{"formula": "Cu3AsS4", "sg": "I-42m", "case": "Se substituting for As, 1 in 4", "xc": "PET-MAD-S 1.6 (machine-learned potential)", "substitutional energy [eV]": 1.50}
{"formula": "RhLa₂As₂", "sg": "P6₃/mmc, No. 194", "xc": "rev-vdW-DF2", "remark": "doubtful: it includes the strain energy of another functional's geometry", "formation energy per atom [eV per atom]": -1.25}
{"formula": "Y₅P₄S", "case": "thin (100)-oriented layer, about 9 Å thick ({310} on the underlying cubic axes), with Sc for the outermost Y", "xc": "HSE06", "calculated band gap E_g [eV]": 0.00}
{"formula": "CaB₂GeO₆", "sg": "R3̄, No. 148", "case": "Pb-for-Ge substitution (Pb_Ge), 1 in 4", "xc": "r2SCAN", "substitutional energy [eV]": 3.05}
{"formula": "CaAu2GaAl", "sg": "I-4m2", "xc": "SevenNet-0 (machine-learned potential)", "C11 [GPa]": 57.41, "C12 [GPa]": 61.39, "C13 [GPa]": 68.26, "C33 [GPa]": 108.4, "C44 [GPa]": -101.0}
{"formula": "LaCN2F", "sg": "Cmcm", "case": "(100) surface, 7.7 Å film", "xc": "sX-LDA", "calculated band gap E_g [eV]": 4.09}
{"formula": "MnAl12", "sg": "Im-3", "case": "In substituting for Al, 1 in 24", "xc": "HSE06", "DOS near E_F (about ±0.4 eV) [states/eV per atom]": 0.238}
{"formula": "Al₂Ga₂NP₃", "sg": "R3m, No. 160", "case": "neutral Al-on-P antisite (Al_P) (next to 3 Al and 1 Ga), 32-atom cell, from the pure elements", "xc": "SevenNet-l3i5 (machine-learned potential)", "E_form [eV]": 3.19}
{"formula": "NbLaBa₂O₆", "sg": "R3̄, No. 148", "case": "Mo-for-Nb substitution (Mo_Nb), 1 in 4", "xc": "DSH", "calculated gap between the highest occupied and lowest unoccupied levels [eV]": 2.692, "net μ_spin per cell [μB]": 1, "maximum spin magnetic moment on a single atom [μB]": 0.822}
{"formula": "SnHgCu₂SSe₃", "sg": "Cm, No. 8", "case": "As-for-Se substitution (As_Se) (site 1 of 2), 1 in 12", "xc": "PBEsol", "substitutional energy [eV]": 0.78}
{"formula": "ZnBaP₂O₇", "sg": "P1̄, No. 2", "case": "Lu-for-Ba substitution (Lu_Ba), 1 in 4", "xc": "r2SCAN+D4", "net μ_spin per cell [μB]": 1, "maximum spin magnetic moment on a single atom [μB]": 0.103}
{"formula": "In₂TlHg₃Y₃Mg₃", "sg": "Imm2, No. 44", "xc": "PET-MAD-S 1.6 (machine-learned potential)", "formation energy per atom [eV per atom]": -0.44}